DFT results

We ran HSE06 on r2SCAN geometries on an O atom (bonded to 1 In, 1 Ga and 2 Zn at 1.82 to 2.48 Å) in InGaZnO4 (amorphous) (melt-quench model no. 4, without defects) (remark: such values missed their lab check; a learned potential made the glass) and found that its ¹⁷O NMR quadrupolar coupling parameter C_Q is -2.23 MHz.